Calculated properties

[PBEsol] V3Cr (Immm, orthorhombic): density of states within about 0.2 eV of the Fermi level = 1.229 states/eV per atom, mean Fermi velocity = 3.359 10⁵ m/s
[LDA] MoVSeTe3 (C2/m, monoclinic), two-dimensional structure, 2-layer: density of states within about 0.2 eV of the Fermi level = 0.713 states/eV per atom
[r2SCAN] Rb2TcCl2Br4(101) surface (I4/mmm, tetragonal), thickness t = 11.7 Å: density of states within about 0.2 eV of the Fermi level = 1.475 states/eV per atom
[BEEF-vdW] SrAg5In(100) surface (I-4m2, tetragonal), thickness t = 10.8 Å (remark: doubtful): density of states within about 0.2 eV of the Fermi level = 0.357 states/eV per atom
[PBEsol] CaCo2Sn2 (I4/mmm, tetragonal): density of states within about 0.2 eV of the Fermi level = 0.609 states/eV per atom, shear modulus (Hill average) = 34.85 GPa, Young's modulus (Hill average) = 92.28 GPa, elastic constant C11 = 124.2 GPa, elastic constant C12 = 62.93 GPa, elastic constant C13 = 68.67 GPa
[LDA] GePbC(11-20) surface (P-3m1, trigonal), thickness t = 3.9 Å (remark: doubtful): density of states within about 0.2 eV of the Fermi level = 0.219 states/eV per atom
[r2SCAN] NiAu2CuSn2 (Immm, orthorhombic): density of states within about 0.2 eV of the Fermi level = 0.409 states/eV per atom
[MS-B86bl] YPt2In (P21/m, monoclinic) (remark: doubtful): density of states within about 0.2 eV of the Fermi level = 0.504 states/eV per atom
[HISS] La6CN2 (P-1): density of states within about 0.2 eV of the Fermi level = 0.742 states/eV per atom
[rev-vdW-DF2] V2GaC MAX phase(10-10) surface, thickness t = 12.6 Å: density of states within about 0.2 eV of the Fermi level = 0.765 states/eV per atom
[HSE06] Mg4IrPtAl2(11-20) surface (P-6m2, hexagonal), thickness t = 10.8 Å: density of states within about 0.2 eV of the Fermi level = 0.427 states/eV per atom
[HSE12s] Sr2Ag2In(010) surface (C2/c, monoclinic), thickness t = 12.2 Å: density of states within about 0.2 eV of the Fermi level = 0.645 states/eV per atom